{"compound": "ZnMnSi2O6", "space_group": "C2/c", "method": "HSE06 (on a learned potential's structures, which DFT didn't relax again where its forces were small, with any size correction from that potential's own relaxations, and in HSE06's lattice)", "remark": "here with no correction for the supercell's size", "lowest barrier to long-range interstitial Cu migration with the HSE06 hybrid functional [eV]": 0.439}
{"compound": "Li2ZnSnO4", "space_group": "P2/m, no. 10", "method": "HSE06 (on a learned potential's structures, which DFT didn't relax again where its forces were small, with any size correction from that potential's own relaxations, and in HSE06's lattice)", "lowest barrier to long-range interstitial Cu migration with the HSE06 hybrid functional [eV]": 0.925}
{"compound": "ScGa(BO3)2", "space_group": "R-3, no. 148", "method": "HSE06 (on a learned potential's structures, which DFT didn't relax again where its forces were small, with any size correction from that potential's own relaxations, and in HSE06's lattice)", "lowest barrier to long-range interstitial Cu migration with the HSE06 hybrid functional [eV]": 0.679}
{"compound": "indium vanadate (InVO4)", "space_group": "Cmcm, no. 63", "method": "HSE06 (on a learned potential's structures, which DFT didn't relax again where its forces were small, with any size correction from that potential's own relaxations, and in HSE06's lattice)", "lowest barrier to long-range interstitial Cu migration with the HSE06 hybrid functional [eV]": 1.402}
{"compound": "Rh2O3(II)-type gallium oxide", "method": "HSE06 (on a learned potential's structures, which DFT didn't relax again where its forces were small, with any size correction from that potential's own relaxations, and in HSE06's lattice)", "lowest barrier to long-range interstitial Cu migration with the HSE06 hybrid functional [eV]": 0.402}
{"compound": "BaCoO2", "space_group": "P3121, no. 152", "method": "HSE06 (on a learned potential's structures, which DFT didn't relax again where its forces were small, with any size correction from that potential's own relaxations, and in HSE06's lattice)", "lowest barrier to long-range interstitial Cu migration with the HSE06 hybrid functional [eV]": 0.43}
{"compound": "Tl2GeO3", "space_group": "Cmc21, no. 36", "method": "a search for hops corrected in HSE06 (with a learned potential, which alone relaxed some or all structures)", "remark": "here with no correction for the supercell's size", "lowest barrier to long-range interstitial Cu migration with the HSE06 hybrid functional [eV]": 0.603}
{"compound": "HfSi2O6", "space_group": "C2/c", "method": "a search for hops corrected in HSE06 (with a learned potential, which alone relaxed some or all structures)", "lowest barrier to long-range interstitial Cu migration with the HSE06 hybrid functional [eV]": 0.516}
{"compound": "In2O(PO4)", "space_group": "P-1, no. 2", "system": "ion: Cu, by: interstitial, directions: 1", "method": "HSE06 (on a learned potential's structures, which DFT didn't relax again where its forces were small, with any size correction from that potential's own relaxations, and in HSEsol's lattice)", "remark": "here with no correction for the supercell's size", "lowest barrier to long-range interstitial Cu migration with the HSE06 hybrid functional [eV]": 0.772}
{"compound": "CrVMoO7", "space_group": "P-1, no. 2", "system": "ion: Cu, by: interstitial, directions: 1", "method": "a search for hops corrected in HSE06 (with a learned potential, which alone relaxed some or all structures)", "lowest barrier to long-range interstitial Cu migration with the HSE06 hybrid functional [eV]": 1.421}
{"compound": "Gd4N2S3", "space_group": "C2/m, no. 12", "system": "ion: Cu, by: interstitial, directions: 1", "method": "a search for hops corrected in HSE06 (with a learned potential, which alone relaxed some or all structures)", "lowest barrier to long-range interstitial Cu migration with the HSE06 hybrid functional [eV]": 1.092}
{"compound": "ilmenite-type manganese metastannate", "space_group": "R-3, no. 148", "method": "a search for hops corrected in HSE06 (with a learned potential, which alone relaxed some or all structures)", "remark": "here with no correction for the supercell's size", "lowest barrier to long-range interstitial Cu migration with the HSE06 hybrid functional [eV]": 0.707}
{"compound": "BaZnO2", "space_group": "P3121", "method": "a search for hops corrected in HSE06 (with a learned potential, which alone relaxed some or all structures)", "lowest barrier to long-range interstitial Cu migration with the HSE06 hybrid functional [eV]": 0.44}
{"compound": "lanthanum oxycarbonate (La2O2(CO3))", "space_group": "Ama2, no. 40", "system": "ion: Cu, by: interstitial, directions: 1", "method": "a search for hops corrected in HSE06 (with a learned potential, which alone relaxed some or all structures)", "remark": "here with no correction for the supercell's size", "lowest barrier to long-range interstitial Cu migration with the HSE06 hybrid functional [eV]": 1.495}
{"compound": "huttonite (thorium silicate)", "method": "HSE06 (on a learned potential's structures, which DFT didn't relax again where its forces were small, with any size correction from that potential's own relaxations, and in HSE06's lattice)", "lowest barrier to long-range interstitial Cu migration with the HSE06 hybrid functional [eV]": 1.94}
{"compound": "langasite-type Sr3Fe3SbSi2O14", "method": "HSE06 (on a learned potential's structures, which DFT didn't relax again where its forces were small, with any size correction from that potential's own relaxations, and in HSE06's lattice)", "lowest barrier to long-range interstitial Cu migration with the HSE06 hybrid functional [eV]": 0.508}
{"compound": "Co2Mn3O8", "space_group": "Pmn21", "system": "ion: Cu, by: interstitial, directions: 1", "method": "a search for hops corrected in HSE06 (with a learned potential, which alone relaxed some or all structures)", "lowest barrier to long-range interstitial Cu migration with the HSE06 hybrid functional [eV]": 0.569}
{"compound": "orthorhombic CaHfO3", "space_group": "Pnma", "system": "ion: Cu, by: interstitial, directions: 1", "method": "a search for hops corrected in HSE06 (with a learned potential, which alone relaxed some or all structures)", "lowest barrier to long-range interstitial Cu migration with the HSE06 hybrid functional [eV]": 0.511}
{"compound": "Ca2ZrO4", "space_group": "Pbam, no. 55", "method": "a search for hops corrected in HSE06 (with a learned potential, which alone relaxed some or all structures)", "lowest barrier to long-range interstitial Cu migration with the HSE06 hybrid functional [eV]": 0.329}
{"compound": "sodium ferrite (NaFeO2)", "space_group": "P41212, no. 92", "method": "HSE06 (on a learned potential's structures, which DFT didn't relax again where its forces were small, with any size correction from that potential's own relaxations, and in HSE06's lattice)", "lowest barrier to long-range interstitial Cu migration with the HSE06 hybrid functional [eV]": 0.148}
{"compound": "O'3-sodium nickel oxide", "method": "HSE06 (on a learned potential's structures, which DFT didn't relax again where its forces were small, with any size correction from that potential's own relaxations, and in HSE06's lattice)", "remark": "here with no correction for the supercell's size", "lowest barrier to long-range interstitial Cu migration with the HSE06 hybrid functional [eV]": 0.007}
{"compound": "strontium metaniobate (SrNb2O6)", "space_group": "C2/c, no. 15", "method": "HSE06 (on a learned potential's structures, which DFT didn't relax again where its forces were small, with any size correction from that potential's own relaxations, and in HSE06's lattice)", "lowest barrier to long-range interstitial Cu migration with the HSE06 hybrid functional [eV]": 0.632}
{"compound": "Ba3CoO5", "space_group": "I4/mcm", "method": "HSE06 (on a learned potential's structures, which DFT didn't relax again where its forces were small, with any size correction from that potential's own relaxations, and in HSE06's lattice)", "remark": "here with no correction for the supercell's size", "lowest barrier to long-range interstitial Cu migration with the HSE06 hybrid functional [eV]": 0.64}
{"compound": "CaLa2TiO6", "space_group": "P21/c, no. 14", "system": "ion: Cu, by: interstitial, directions: 1", "method": "HSE06 (on a learned potential's structures, which DFT didn't relax again where its forces were small, with any size correction from that potential's own relaxations, and in HSE06's lattice)", "lowest barrier to long-range interstitial Cu migration with the HSE06 hybrid functional [eV]": 0.641}
{"compound": "ordered Ge0.75Si0.25O2", "space_group": "P3221, no. 154", "method": "a search for hops corrected in HSE06 (with a learned potential, which alone relaxed some or all structures)", "lowest barrier to long-range interstitial Cu migration with the HSE06 hybrid functional [eV]": 0.15}
{"compound": "YSc3O6", "space_group": "P21/m, no. 11", "method": "a search for hops corrected in HSE06 (with a learned potential, which alone relaxed some or all structures)", "lowest barrier to long-range interstitial Cu migration with the HSE06 hybrid functional [eV]": 1.057}
{"compound": "K2Ta4O11", "space_group": "R-3c, no. 167", "method": "a search for hops corrected in HSE06 (with a learned potential, which alone relaxed some or all structures)", "remark": "here with no correction for the supercell's size", "lowest barrier to long-range interstitial Cu migration with the HSE06 hybrid functional [eV]": 0.812}
{"compound": "Ba3Nb4O12", "space_group": "Im-3m, no. 229", "method": "a search for hops corrected in HSE06 (with a learned potential, which alone relaxed some or all structures)", "lowest barrier to long-range interstitial Cu migration with the HSE06 hybrid functional [eV]": 4.025}
{"compound": "CaLaFeSnO6", "space_group": "Pc, no. 7", "method": "HSE06 (on a learned potential's structures, which DFT didn't relax again where its forces were small, with any size correction from that potential's own relaxations, and in HSE06's lattice)", "lowest barrier to long-range interstitial Cu migration with the HSE06 hybrid functional [eV]": 0.879}
{"compound": "Ti3GeO8", "space_group": "Cmmm, no. 65", "system": "ion: Cu, by: interstitial, directions: 1", "method": "a search for hops corrected in HSE06 (with a learned potential, which alone relaxed some or all structures)", "remark": "here with no correction for the supercell's size", "lowest barrier to long-range interstitial Cu migration with the HSE06 hybrid functional [eV]": 0.449}
{"compound": "wolframite-type manganese molybdate", "method": "a search for hops corrected in HSE06 (with a learned potential, which alone relaxed some or all structures)", "lowest barrier to long-range interstitial Cu migration with the HSE06 hybrid functional [eV]": 0.287}
{"compound": "FeAs2O6", "space_group": "P-31m, no. 162", "method": "a search for hops corrected in HSE06 (with a learned potential, which alone relaxed some or all structures)", "lowest barrier to long-range interstitial Cu migration with the HSE06 hybrid functional [eV]": 0.061}